First-principles data

| Crystal | Case | Functional | Remark | log10 of the reaction probability per surface collision at 250 °C |
|---|---|---|---|---|
| clean (100)-oriented TiN surface | reaction [C4H9S]* + CCTBA → [C4H9S]Co2(CO)5(C6H10)* + CO (CCTBA = dicobalt hexacarbonyl tert-butylacetylene) at a full inhibitor layer of butanethiol (bound by BuSH → C4H9S* + ½ H2; 5.6 per nm²), 1.78 nm² supercell, gas pressure 10 Pa | transition-state theory on optB88-vdW//r²SCAN+rVV10 | not checked against measurements; from a constrained structure, not a true saddle; the reference layer relaxed to a lower form; with estimated vibrations | -60.0 |